La5Ag3 (P4/mmm, tetragonal) by DFT-r2SCAN -> G-modulus 19.8 GPa, elastic modulus 50.6 GPa, ν 0.28, crystal density 6.90 g/cm3, bulk modulus −V(∂P/∂V) 38.3 GPa, elastic anisotropy index Aᵁ 0.24
C20H16N4O4 (P-1, triclinic) by r2SCAN+rVV10 -> ΔHf -0.16 eV/atom